DFT results

When ordered K1.5Rb0.5NaIrBr6 [#8] is calculated with DFT-LDA (remark: doubtful: it includes the strain energy of another functional's geometry), the mixing enthalpy with respect to P-3m1 Rb2NaIrBr6 and P-3m1 K2NaIrBr6 is 0.004 meV per atom.